Crystal & Space group & Theory & Remark & Lead of parallel spins over the best other order [meV per magnetic atom] \\
\hline
Ti3Mn3GaGe2 & P-62m & r²SCAN & - & 137 \\
Cu$_3$Ti$_2$O$_6$ & C2/m & r2SCAN+U & the magnetic order is undecided & 0.0 \\
Rb2CuOsO6 & I4/mmm & r2SCAN+U & - & -40 \\
RuVO$_4$ & Pc & r²SCAN & - & -12 \\
Ti$_5$V$_2$O$_{13}$ & P$\bar{1}$ & r2SCAN+U & - & -3 \\
TlPbCo$_2$GeO$_4$(PO$_4$) & P2$_1$ & r2SCAN+U & - & -2 \\
La$_3$RuN$_5$ & P4/ncc & r2SCAN+rVV10 & - & -70 \\
Co4Cr2O9 & P-3c1 & r²SCAN & - & -78 \\
CuPd$_3$O$_4$ & Pmna & r2SCAN+U & - & -32 \\
LaCr3O6 & Cmcm & r2SCAN+U & - & -41 \\
BiMnGeO$_5$ & Pbam & r2SCAN+U & - & -49 \\
Mn$_2$V$_3$F$_{10}$ & C2/m & r2SCAN+U & - & -4 \\